Simulation summary

| formula | symmetry | system | theory | remark | calculated band gap [eV] | lab value |
|---|---|---|---|---|---|---|
| GePd2Si | P21 | (100) surface plane, d_slab = 9.8 Å | r²SCAN+rVV10 | - | 0.00 | - |
| Ag2Au2Sr | I4/mmm | (100) surface plane, d_slab = 8.3 Å | HSE06 | - | 0.00 | - |
| MgZrPd2 | - | (110) film, about 9 Å thick, with Ga for the outermost Mg | HSE06 | - | 0.00 | - |
| HgMgSe2 | Cm | - | HSE06 | - | 1.48 | - |
| K5CuBi2 | R-3m | - | LDA | doubtful: the gap is so narrow that the bands may be crossed or inverted | 0.14 | - |
| Sn2GeTeSe3 | Cm | - | LDA | - | 0.00 | - |
| sodium peroxide (NaO) | Immm | (010) surface plane, d_slab = 19.4 Å | HSE06 | - | 3.00 | - |
| InO3Sb | R-3 | - | HSE06+D3(BJ) | - | 4.20 | - |
| V4AgAuS8 | Cm | - | r2SCAN | - | 0.00 | - |
| AgAlCaY | F-43m | (110) surface plane, d_slab = 7.7 Å | r2SCAN | - | 0.00 | - |
| vanadium aluminum carbide (V2AlC) | - | (11-20)-oriented slab, thickness ≈ 7 Å, indices referred to the ordered cell, Si substituted for the outermost Al | HSE06 | - | 0.00 | - |
| Sn3SeTe2 | P-3m1 | - | MGGAC | doubtful: the gap is so narrow that the bands may be crossed or inverted | 0.12 | - |
| Sn7Ti10 | P-31m | - | HISS | - | 0.00 | - |
| PdAuAgIn | I-4m2 | (100) surface, 6.2 Å film | optPBE-vdW | - | 0.00 | - |
| Co2NiSi2Ti | P21/m | (010) surface plane, d_slab = 3.6 Å | HSE06 | - | 0.00 | - |
| Sc5AgSeS7 | R3m | - | PBEsol | - | 1.32 | - |
| Sb2SnSr2 | Cmc21 | - | LDA | doubtful: the gap is so narrow that the bands may be crossed or inverted | 0.10 | - |
| copper germanium selenide (Cu2GeSe3) | Cmc21 | - | MS-PBEl | doubtful: the gap is so narrow that the bands may be crossed or inverted | 0.11 | Cu2GeSe3 (monoclinic): band gap = 0.78 eV |
| AsGaInP | Pmm2 | (100) surface plane, d_slab = 10.1 Å | LAK | - | 1.31 | - |
| H6LiNa2Rh | Fm-3m | - | WC | - | 2.95 | - |
| Ge2WZr2 | P4/mbm | (100) surface plane, d_slab = 13.6 Å | HSE06 | - | 0.00 | - |
| Se3YZr | P21/m | (010) surface plane, d_slab = 5.7 Å | r²SCAN+SOC | - | 0.00 | - |
| AuCl6CuRb2 | I4/mmm | (100) surface plane, d_slab = 3.5 Å | HSE06 | - | 1.76 | - |
| In5Sn6 | C2/m | (110) surface plane, d_slab = 16.2 Å | PBEsol | - | 0.00 | - |